Relaxed structures from a DFT study of CH3CH2O adsorbed on Ru(0001) precovered with 1.9 (MeCp) per nm²

They can include metastable forms and reference structures, such as a clean host or a free molecule. Learned potentials proposed many of the starting structures, and made any amorphous part.

A slab (C20H26ORu100), relaxed in rev-vdW-DF2 with the first 50 atoms held:
147
Lattice="13.5531 0 0 -6.7765 11.7373 0 0 0 25" pbc="T T F"
Ru 0 1.565 6
Ru 2.711 1.565 6
Ru 5.421 1.565 6
Ru 8.132 1.565 6
Ru 10.842 1.565 6
Ru -1.355 3.912 6
Ru 1.355 3.912 6
Ru 4.066 3.912 6
Ru 6.777 3.912 6
Ru 9.487 3.912 6
Ru -2.711 6.26 6
Ru 0 6.26 6
Ru 2.711 6.26 6
Ru 5.421 6.26 6
Ru 8.132 6.26 6
Ru -4.066 8.607 6
Ru -1.355 8.607 6
Ru 1.355 8.607 6
Ru 4.066 8.607 6
Ru 6.776 8.607 6
Ru -5.421 10.955 6
Ru -2.711 10.955 6
Ru 0 10.955 6
Ru 2.711 10.955 6
Ru 5.421 10.955 6
Ru 1.355 0.782 8.138
Ru 4.066 0.782 8.138
Ru 6.777 0.782 8.138
Ru 9.487 0.782 8.138
Ru 12.198 0.782 8.138
Ru 0 3.13 8.138
Ru 2.711 3.13 8.138
Ru 5.421 3.13 8.138
Ru 8.132 3.13 8.138
Ru 10.843 3.13 8.138
Ru -1.355 5.477 8.138
Ru 1.355 5.477 8.138
Ru 4.066 5.477 8.138
Ru 6.777 5.477 8.138
Ru 9.487 5.477 8.138
Ru -2.711 7.825 8.138
Ru 0 7.825 8.138
Ru 2.711 7.825 8.138
Ru 5.421 7.825 8.138
Ru 8.132 7.825 8.138
Ru -4.066 10.172 8.138
Ru -1.355 10.172 8.138
Ru 1.355 10.172 8.138
Ru 4.066 10.172 8.138
Ru 6.777 10.172 8.138
Ru 10.848 1.564 10.241
Ru 0.005 1.568 10.278
Ru 2.716 1.564 10.266
Ru 5.419 1.568 10.266
Ru 8.132 1.57 10.268
Ru -1.36 3.916 10.278
Ru 1.363 3.909 10.262
Ru 4.063 3.908 10.273
Ru 6.775 3.91 10.279
Ru 9.475 3.912 10.267
Ru -2.72 6.263 10.28
Ru -0.004 6.269 10.27
Ru 2.705 6.25 10.28
Ru 5.415 6.259 10.283
Ru 8.13 6.263 10.261
Ru -4.069 8.615 10.257
Ru -1.363 8.615 10.268
Ru 1.345 8.603 10.255
Ru 4.078 8.605 10.266
Ru 6.776 8.607 10.275
Ru -2.709 10.946 10.273
Ru -5.42 10.951 10.293
Ru 0.002 10.959 10.296
Ru 2.719 10.961 10.273
Ru 5.421 10.952 10.282
Ru 1.366 0.746 12.325
Ru 12.219 0.747 12.325
Ru 4.085 0.789 12.322
Ru 6.744 0.819 12.325
Ru -0.001 3.115 12.345
Ru 5.41 3.125 12.325
Ru -1.392 5.48 12.31
Ru 4.099 5.487 12.318
Ru 6.756 5.491 12.326
Ru 9.461 5.504 12.318
Ru -0.026 7.815 12.35
Ru 2.731 7.847 12.335
Ru 5.468 7.798 12.334
Ru 8.114 7.819 12.327
Ru -4.104 10.173 12.327
Ru 1.39 10.168 12.318
Ru 6.773 10.173 12.339
Ru 9.479 0.787 12.375
Ru 10.82 3.134 12.351
Ru 1.385 5.471 12.376
Ru -2.723 7.824 12.436
Ru 4.064 10.129 12.352
Ru -1.363 10.193 12.42
Ru 2.724 3.117 12.455
Ru 8.105 3.148 12.454
O 2.82 9.324 13.927
C 10.353 1.561 14.429
C 0.319 4.505 14.42
C 8.991 1.08 14.478
C 8.116 2.271 14.541
C 1.786 2.683 14.531
C 10.353 3.027 14.465
C 0.363 3.052 14.466
C 1.671 5.032 14.493
C -1.907 7.554 14.514
C -0.484 7.969 14.455
C -2.73 8.732 14.544
C -0.504 9.436 14.486
C 8.936 3.45 14.567
C 2.592 3.871 14.591
C -1.855 9.925 14.574
H -0.563 5.079 14.719
H 11.21 0.959 14.75
H 0.347 10.03 14.826
H 8.713 0.132 14.942
H 2.119 1.722 14.93
H 9.085 5.601 14.886
H -2.227 6.604 14.944
H 7.117 2.241 14.982
H -0.403 2.456 14.966
H 11.118 3.566 15.033
H 1.904 5.968 15.008
H 0.275 7.421 15.021
H -3.741 8.753 14.956
H 4.494 4.817 15.054
H -3.216 11.541 15.052
H 5.283 0.216 15.232
H 7.483 4.92 15.223
H 4.163 7.364 15.248
H 4.478 3.053 15.265
C 8.562 4.714 15.291
H 5.156 8.844 15.252
C 3.022 9.2 15.34
C 3.873 3.965 15.378
C -2.233 11.15 15.366
C 4.251 8.377 15.673
H 2.114 8.738 15.77
H 3.117 10.219 15.759
H 8.841 4.626 16.36
H -2.292 10.904 16.443
H 3.641 4.101 16.453
H 4.368 8.295 16.765

A slab (C20H26ORu100), relaxed in rev-vdW-DF2 with the first 50 atoms held:
147
Lattice="13.5531 0 0 -6.7765 11.7373 0 0 0 25" pbc="T T F"
Ru 0 1.565 6
Ru 2.711 1.565 6
Ru 5.421 1.565 6
Ru 8.132 1.565 6
Ru 10.842 1.565 6
Ru -1.355 3.912 6
Ru 1.355 3.912 6
Ru 4.066 3.912 6
Ru 6.777 3.912 6
Ru 9.487 3.912 6
Ru -2.711 6.26 6
Ru 0 6.26 6
Ru 2.711 6.26 6
Ru 5.421 6.26 6
Ru 8.132 6.26 6
Ru -4.066 8.607 6
Ru -1.355 8.607 6
Ru 1.355 8.607 6
Ru 4.066 8.607 6
Ru 6.776 8.607 6
Ru -5.421 10.955 6
Ru -2.711 10.955 6
Ru 0 10.955 6
Ru 2.711 10.955 6
Ru 5.421 10.955 6
Ru 1.355 0.782 8.138
Ru 4.066 0.782 8.138
Ru 6.777 0.782 8.138
Ru 9.487 0.782 8.138
Ru 12.198 0.782 8.138
Ru 0 3.13 8.138
Ru 2.711 3.13 8.138
Ru 5.421 3.13 8.138
Ru 8.132 3.13 8.138
Ru 10.843 3.13 8.138
Ru -1.355 5.477 8.138
Ru 1.355 5.477 8.138
Ru 4.066 5.477 8.138
Ru 6.777 5.477 8.138
Ru 9.487 5.477 8.138
Ru -2.711 7.825 8.138
Ru 0 7.825 8.138
Ru 2.711 7.825 8.138
Ru 5.421 7.825 8.138
Ru 8.132 7.825 8.138
Ru -4.066 10.172 8.138
Ru -1.355 10.172 8.138
Ru 1.355 10.172 8.138
Ru 4.066 10.172 8.138
Ru 6.777 10.172 8.138
Ru 10.846 1.565 10.241
Ru -4.076 8.61 10.242
Ru 0.004 1.572 10.284
Ru 2.716 1.567 10.266
Ru 5.419 1.57 10.272
Ru 8.131 1.571 10.271
Ru -1.356 3.917 10.268
Ru 1.364 3.913 10.262
Ru 4.065 3.911 10.274
Ru 6.779 3.912 10.278
Ru 9.477 3.911 10.261
Ru 2.709 6.25 10.283
Ru -2.714 6.258 10.282
Ru -0.002 6.266 10.272
Ru 5.417 6.259 10.283
Ru 8.126 6.262 10.267
Ru -1.359 8.615 10.264
Ru 1.342 8.605 10.262
Ru 4.076 8.606 10.265
Ru 6.775 8.611 10.271
Ru -2.713 10.948 10.278
Ru -5.42 10.955 10.291
Ru -0.003 10.958 10.305
Ru 2.714 10.96 10.269
Ru 5.419 10.95 10.289
Ru 1.35 0.768 12.32
Ru 4.087 0.808 12.317
Ru 6.763 0.81 12.32
Ru 12.221 0.751 12.325
Ru 5.413 3.127 12.326
Ru 10.826 3.136 12.341
Ru -1.369 5.487 12.317
Ru 4.106 5.488 12.321
Ru 6.759 5.495 12.327
Ru 9.482 5.493 12.315
Ru -0.012 7.818 12.323
Ru 5.47 7.804 12.335
Ru 8.098 7.814 12.33
Ru 2.715 7.852 12.335
Ru 1.39 10.145 12.327
Ru 6.753 10.181 12.338
Ru 9.482 0.784 12.384
Ru 0 3.122 12.355
Ru 8.107 3.146 12.45
Ru 1.379 5.488 12.37
Ru -2.71 7.817 12.354
Ru 4.071 10.13 12.355
Ru -4.068 10.174 12.39
Ru 2.723 3.126 12.468
Ru -1.34 10.193 12.457
O 2.729 9.344 13.912
C 10.316 1.48 14.437
C 0.242 4.446 14.417
C -3.714 8.812 14.426
C 8.931 1.081 14.486
C 8.121 2.319 14.545
C 10.398 2.949 14.453
C 0.384 3.002 14.477
C 1.558 5.066 14.487
C -2.413 8.154 14.458
C -1.404 9.232 14.515
C -3.53 10.251 14.5
C 1.832 2.726 14.552
C 9.008 3.447 14.555
C 2.552 3.97 14.593
C -2.072 10.507 14.582
H -0.675 4.972 14.709
H -4.637 8.317 14.745
H 11.136 0.839 14.774
H 9.279 5.594 14.801
H 8.593 0.142 14.925
H -0.406 9.076 14.934
H 4.801 0.895 15.024
H 2.225 1.803 14.984
H -0.348 2.353 14.961
H 7.126 2.351 14.994
H 11.183 3.448 15.03
H 4.393 5.054 14.999
H 1.713 6.011 15.017
H -2.267 7.206 14.983
H -4.247 10.888 15.027
C 8.711 4.749 15.245
H 7.644 5.01 15.193
H 6.323 0.016 15.293
H 4.5 3.303 15.269
H 4.135 7.488 15.287
C 2.781 9.174 15.332
C 3.832 4.173 15.359
C -1.548 11.676 15.372
H 4.937 9.069 15.455
H 1.89 8.59 15.634
C 4.058 8.48 15.761
H 2.708 10.174 15.799
H 9.015 4.683 16.308
H 3.603 4.334 16.43
H -1.812 11.553 16.44
H 4.075 8.355 16.855

A slab (C20H26ORu100), relaxed in rev-vdW-DF2 with the first 50 atoms held:
147
Lattice="13.5531 0 0 -6.7765 11.7373 0 0 0 25" pbc="T T F"
Ru 0 1.565 6
Ru 2.711 1.565 6
Ru 5.421 1.565 6
Ru 8.132 1.565 6
Ru 10.842 1.565 6
Ru -1.355 3.912 6
Ru 1.355 3.912 6
Ru 4.066 3.912 6
Ru 6.777 3.912 6
Ru 9.487 3.912 6
Ru -2.711 6.26 6
Ru 0 6.26 6
Ru 2.711 6.26 6
Ru 5.421 6.26 6
Ru 8.132 6.26 6
Ru -4.066 8.607 6
Ru -1.355 8.607 6
Ru 1.355 8.607 6
Ru 4.066 8.607 6
Ru 6.776 8.607 6
Ru -5.421 10.955 6
Ru -2.711 10.955 6
Ru 0 10.955 6
Ru 2.711 10.955 6
Ru 5.421 10.955 6
Ru 1.355 0.782 8.138
Ru 4.066 0.782 8.138
Ru 6.777 0.782 8.138
Ru 9.487 0.782 8.138
Ru 12.198 0.782 8.138
Ru 0 3.13 8.138
Ru 2.711 3.13 8.138
Ru 5.421 3.13 8.138
Ru 8.132 3.13 8.138
Ru 10.843 3.13 8.138
Ru -1.355 5.477 8.138
Ru 1.355 5.477 8.138
Ru 4.066 5.477 8.138
Ru 6.777 5.477 8.138
Ru 9.487 5.477 8.138
Ru -2.711 7.825 8.138
Ru 0 7.825 8.138
Ru 2.711 7.825 8.138
Ru 5.421 7.825 8.138
Ru 8.132 7.825 8.138
Ru -4.066 10.172 8.138
Ru -1.355 10.172 8.138
Ru 1.355 10.172 8.138
Ru 4.066 10.172 8.138
Ru 6.777 10.172 8.138
Ru -1.35 3.911 10.239
Ru -0.003 1.563 10.282
Ru 2.711 1.563 10.293
Ru 5.421 1.556 10.276
Ru 8.135 1.569 10.292
Ru 10.853 1.569 10.278
Ru 1.359 3.916 10.278
Ru 4.07 3.912 10.268
Ru 6.772 3.919 10.262
Ru 9.487 3.919 10.267
Ru -2.723 6.261 10.269
Ru -0.006 6.265 10.279
Ru 2.717 6.258 10.263
Ru 5.418 6.256 10.271
Ru 8.13 6.256 10.279
Ru -4.067 8.61 10.263
Ru -1.365 8.614 10.285
Ru 1.351 8.618 10.274
Ru 4.057 8.601 10.279
Ru 6.77 8.606 10.281
Ru -5.423 10.956 10.273
Ru -2.715 10.962 10.258
Ru -0.007 10.96 10.262
Ru 2.707 10.951 10.257
Ru 5.431 10.952 10.267
Ru 1.353 0.782 12.34
Ru 4.018 0.784 12.334
Ru 9.493 0.795 12.308
Ru 0.018 3.093 12.325
Ru 2.72 3.094 12.326
Ru 5.434 3.141 12.323
Ru 8.098 3.171 12.321
Ru 1.353 5.464 12.348
Ru 6.762 5.477 12.326
Ru -0.034 7.827 12.311
Ru 5.455 7.835 12.317
Ru 8.112 7.837 12.326
Ru -2.732 7.854 12.321
Ru 6.828 10.143 12.327
Ru -4.084 10.164 12.331
Ru 4.096 10.204 12.346
Ru 12.194 0.72 12.369
Ru 6.764 0.812 12.381
Ru 10.833 3.128 12.366
Ru -1.379 5.481 12.352
Ru 2.742 7.822 12.369
Ru -1.364 10.173 12.435
Ru 1.333 10.162 12.362
Ru 4.077 5.466 12.456
Ru 9.461 5.492 12.456
O 4.405 11.513 14.019
C -1.813 3.934 14.415
C 1.657 6.832 14.415
C 1.021 11.657 14.438
C 6.511 0.588 14.525
C 10.389 3.414 14.472
C 9.488 4.585 14.539
C 3.152 5.032 14.537
C -1.849 5.396 14.466
C 1.722 5.381 14.47
C 3.002 7.38 14.485
C -0.612 9.971 14.533
C 0.85 10.213 14.474
C -1.276 11.247 14.521
C -3.276 5.785 14.569
C 3.939 6.234 14.59
H 8.731 0.405 14.741
H -0.943 3.349 14.731
H 0.764 7.394 14.708
H 10.146 2.459 14.94
H 3.498 4.077 14.939
H -3.177 7.935 14.911
H -2.285 11.405 14.91
H 8.489 4.534 14.979
H 0.963 4.775 14.966
H -1.094 5.95 15.033
H 3.226 8.318 15.001
H -1.044 9.085 15.001
H 1.557 9.584 15.017
H 5.808 10.34 15.007
H 5.383 2.362 15.051
H 5.809 7.235 15.055
H 7.146 2.539 15.204
H 5.854 5.467 15.249
H 8.789 7.215 15.232
C 5.017 11.082 15.243
C 6.309 1.837 15.343
C -3.682 7.033 15.305
H -0.394 1.003 15.399
C 5.219 6.358 15.373
H 4.238 10.567 15.839
C 12.382 0.513 16.009
H 11.61 1.254 16.266
H 6.238 1.589 16.42
H 4.987 6.477 16.449
H -3.408 6.939 16.374
H 12.845 0.157 16.942

A slab (C20H26ORu100), relaxed in rev-vdW-DF2 with the first 50 atoms held:
147
Lattice="13.5531 0 0 -6.7765 11.7373 0 0 0 25" pbc="T T F"
Ru 0 1.565 6
Ru 2.711 1.565 6
Ru 5.421 1.565 6
Ru 8.132 1.565 6
Ru 10.842 1.565 6
Ru -1.355 3.912 6
Ru 1.355 3.912 6
Ru 4.066 3.912 6
Ru 6.777 3.912 6
Ru 9.487 3.912 6
Ru -2.711 6.26 6
Ru 0 6.26 6
Ru 2.711 6.26 6
Ru 5.421 6.26 6
Ru 8.132 6.26 6
Ru -4.066 8.607 6
Ru -1.355 8.607 6
Ru 1.355 8.607 6
Ru 4.066 8.607 6
Ru 6.776 8.607 6
Ru -5.421 10.955 6
Ru -2.711 10.955 6
Ru 0 10.955 6
Ru 2.711 10.955 6
Ru 5.421 10.955 6
Ru 1.355 0.782 8.138
Ru 4.066 0.782 8.138
Ru 6.777 0.782 8.138
Ru 9.487 0.782 8.138
Ru 12.198 0.782 8.138
Ru 0 3.13 8.138
Ru 2.711 3.13 8.138
Ru 5.421 3.13 8.138
Ru 8.132 3.13 8.138
Ru 10.843 3.13 8.138
Ru -1.355 5.477 8.138
Ru 1.355 5.477 8.138
Ru 4.066 5.477 8.138
Ru 6.777 5.477 8.138
Ru 9.487 5.477 8.138
Ru -2.711 7.825 8.138
Ru 0 7.825 8.138
Ru 2.711 7.825 8.138
Ru 5.421 7.825 8.138
Ru 8.132 7.825 8.138
Ru -4.066 10.172 8.138
Ru -1.355 10.172 8.138
Ru 1.355 10.172 8.138
Ru 4.066 10.172 8.138
Ru 6.777 10.172 8.138
Ru -0.007 1.558 10.278
Ru 2.716 1.567 10.276
Ru 5.422 1.567 10.264
Ru 8.125 1.561 10.283
Ru 10.848 1.563 10.277
Ru -1.356 3.909 10.265
Ru 1.351 3.907 10.284
Ru 4.061 3.917 10.265
Ru 6.777 3.912 10.26
Ru 9.486 3.913 10.281
Ru -2.712 6.258 10.273
Ru -0.009 6.266 10.272
Ru 2.72 6.259 10.278
Ru 5.422 6.253 10.278
Ru 8.138 6.255 10.275
Ru -4.066 8.603 10.259
Ru -1.353 8.596 10.289
Ru 1.359 8.6 10.254
Ru 4.076 8.594 10.279
Ru 6.775 8.601 10.283
Ru -5.425 10.955 10.272
Ru -2.704 10.952 10.268
Ru 0 10.956 10.277
Ru 2.714 10.957 10.268
Ru 5.432 10.961 10.256
Ru 1.369 0.799 12.316
Ru 9.479 0.81 12.32
Ru 0.013 3.13 12.328
Ru 8.142 3.133 12.313
Ru 10.844 3.108 12.321
Ru 2.678 3.161 12.331
Ru 1.371 5.418 12.315
Ru 4.074 5.499 12.334
Ru 6.761 5.488 12.326
Ru 5.429 7.764 12.343
Ru 8.135 7.822 12.319
Ru -4.069 10.169 12.311
Ru -1.36 10.17 12.318
Ru 1.365 10.191 12.306
Ru 4.059 10.175 12.33
Ru 4.062 0.768 12.355
Ru 6.78 0.786 12.435
Ru 5.421 3.149 12.405
Ru -1.352 5.465 12.372
Ru 9.483 5.459 12.443
Ru -2.711 7.836 12.417
Ru 2.673 7.807 12.355
Ru 0.075 7.852 12.351
Ru 6.804 10.184 12.371
Ru 12.203 0.775 12.467
O 1.425 8.061 14.063
C 5.364 9.667 14.409
C 11.349 0.13 14.54
C 4.434 1.007 14.471
C 4.576 2.47 14.472
C 5.974 2.808 14.532
C -1.854 5.771 14.472
C -2.033 7.236 14.498
C -3.434 7.54 14.535
C 4.15 10.459 14.46
C 6.518 10.546 14.493
C 12.785 0.199 14.596
C 5.797 0.452 14.566
C 6.731 1.537 14.571
C 10.341 5.191 14.564
C 9.385 6.26 14.559
H 5.398 8.607 14.689
H -1.341 10.049 14.678
H 3.779 3.139 14.807
H 10.753 3.074 14.797
H 1.273 6.112 14.795
H -1.261 7.908 14.868
H -3.849 8.461 14.948
H 3.224 10.093 14.908
H 3.615 0.53 15.02
H 10.7 0.903 14.957
H 7.727 1.456 15.011
H 6.351 3.733 14.969
H 8.38 6.168 14.977
H 7.427 10.245 15.022
H 1.051 1.292 15.05
H -1.045 5.312 15.053
H 0.318 10.538 15.132
H 9.077 3.545 15.196
C 10.127 3.871 15.246
H 3.592 6.924 15.234
C 1.449 7.149 15.166
C -0.739 10.841 15.178
H -0.433 2.237 15.268
C -0.002 1.232 15.38
H 0.61 7.409 15.84
C 2.768 7.208 15.911
H -1.066 10.846 16.236
H 10.425 3.949 16.31
H 2.961 8.218 16.302
H -0.004 0.963 16.455
H 2.754 6.505 16.759
